First-principles data

Formula	Case	Theory	Remark	Result
the reaction RuO2* → RuO* + O* on Ru(0001) precovered with 5.9 I per nm²	1.02 nm² cell	harmonic transition-state theory on optB88-vdW//rev-vdW-DF2	the same calculation in rev-vdW-DF2 missed its lab check on clean surfaces' barriers; the barrier may be too high, as the path starts above the reactants' lowest state; any barrier to entering the layer is left out	log10 of the reactive sticking probability at 300 °C, assuming no blocking by the layer 0.0
Ni-doped Σ5 (001) twist grain boundary in fcc Rh	one segregated atom for every 0.72 nm² of boundary	r2SCAN meta-GGA	not checked against measurements	segregation energy to the free surface, referenced to a substitutional solute in bulk Rh, most favourable site on either fracture surface (negative favours segregation) -0.17 eV
symmetric tilt grain boundary on the (111) plane about the [1$\bar{1}$0] axis in MoSi$_{2}$ (C11b structure)	-	DFT (PBEsol)	not checked against measurements	grain boundary energy 2.053 J m⁻²
an isolated pair of neutral Li and Mn atoms	lowest electronic state found, spin-unrestricted	scalar-relativistic LDA	unlike r2SCAN's	2M_S at R = 0.45 Å 2; 2M_S at R = 0.5 Å 2; 2M_S at R = 0.6 Å 2; 2M_S at R = 0.7 Å 2; 2M_S at R = 0.8 Å 2; 2M_S at R = 0.9 Å 2